Computed values

Sc5RbTe8 [C2/m, monoclinic] by r2SCAN + spin-orbit coupling => valence split off energy 0.81 eV, valence spin splitting 0.00 meV, valence spin splitting coefficient α 0.00 eV Å, conduction spin splitting 0.00 meV, conduction spin splitting coefficient α 0.00 eV Å
GaBe2CuTe4 [I-42m, tetragonal] by r2SCAN + spin-orbit coupling => valence split off energy 0.63 eV, valence spin splitting 0.00 meV, conduction spin splitting 0.00 meV, conduction spin splitting coefficient α 0.07 eV Å
Ga5CuTe8 [P-42m, tetragonal] by r2SCAN + spin-orbit coupling => valence split off energy 0.53 eV, valence spin splitting 0.00 meV, valence spin splitting coefficient α 0.24 eV Å, conduction spin splitting 12 meV, conduction spin splitting coefficient α 0.27 eV Å
SiO2 [I-43m, cubic] by r2SCAN + spin-orbit coupling => valence split off energy 0.016 eV, valence spin splitting 0.00 meV, conduction spin splitting 0.00 meV
IrLiCs2F6 [Fm-3m, cubic] by r2SCAN + spin-orbit coupling => valence split off energy 0.75 eV, valence spin splitting 0.00 meV, valence spin splitting coefficient α 0.00 eV Å, conduction spin splitting 0.00 meV, conduction spin splitting coefficient α 0.00 eV Å
Mg2RaAs2 [P-3m1, trigonal] by r2SCAN + spin-orbit coupling => valence split off energy 0.34 eV, valence spin splitting 0.00 meV, valence spin splitting coefficient α 0.00 eV Å, conduction spin splitting 0.00 meV, conduction spin splitting coefficient α 0.00 eV Å
InZn2LiS4 [I-42m, tetragonal] by r2SCAN + spin-orbit coupling => valence split off energy 0.066 eV, valence spin splitting 0.00 meV, conduction spin splitting 0.00 meV
TaLiN2 [C2/c, monoclinic] by r2SCAN + spin-orbit coupling => valence split off energy 0.16 eV, valence spin splitting 0.00 meV, valence spin splitting coefficient α 0.00 eV Å, conduction spin splitting 0.00 meV, conduction spin splitting coefficient α 0.00 eV Å
ordered Cd0.5Zn0.5Se [R3m, rhombohedral] by r2SCAN + spin-orbit coupling => valence split off energy 0.35 eV, valence spin splitting 0.00 meV, conduction spin splitting 0.00 meV, conduction spin splitting coefficient α 0.07 eV Å
CuPt-ordered GaAs0.5P0.5 [R3m, rhombohedral] by r2SCAN + spin-orbit coupling => valence split off energy 0.23 eV, valence spin splitting 0.00 meV, conduction spin splitting 0.00 meV, conduction spin splitting coefficient α 0.06 eV Å
Zn2GeSiP4 [I-4] by r2SCAN + spin-orbit coupling => valence split off energy 0.063 eV, valence spin splitting 0.00 meV, valence spin splitting coefficient α 0.06 eV Å, conduction spin splitting 0.00 meV
sulvanite Cu3VS4 [P-43m] by r2SCAN + spin-orbit coupling => valence split off energy 0.048 eV, valence spin splitting 0.00 meV, conduction spin splitting 1 meV